HSE06 run on Hg2SSe (P-4m2), +1% uniaxial strain along [001] finished: calculated VBM–CBM gap = 0.0 eV
HSE06@PBE run on SrSe (Fm-3m), +1.2% shear strain between [001] and [110] finished: calculated VBM–CBM gap = 3.0 eV; vs experiment: unstrained SrSe (NaCl structure, Fm-3m): band gap = 3.81 eV (2 K, indirect, X-Gamma)
r2SCAN run on Na5Cl4Br (R-3m), -2.25% biaxial strain in the (0001) plane finished: calculated VBM–CBM gap = 5.1 eV
HSE03 run on Sn₃GeO₈ (I4̄2m, tetragonal), +2.4% isotropic strain within the (001) plane finished: calculated VBM–CBM gap = 1.9 eV
HSE06 run on wurtzite gallium monoarsenide (P6₃mc, hexagonal), +0.75% isotropic strain within the (0001) plane finished: calculated VBM–CBM gap = 1.2 eV; vs experiment: unstrained GaAs (F-43m): band gap = 1.43 eV (bulk)
r2SCAN run on YNaOS (Pmm2, orthorhombic) finished: calculated VBM–CBM gap = 2.5 eV
optB88-vdW run on Mo₃HfN₄ (P3̄m1, trigonal), -1.5% isotropic strain within the (0001) plane finished: calculated VBM–CBM gap = 0.0 eV
PBE run on AlBiO₃ (I4/mcm, tetragonal), at the lattice parameters of LuAlO₃ finished: calculated VBM–CBM gap = 1.8 eV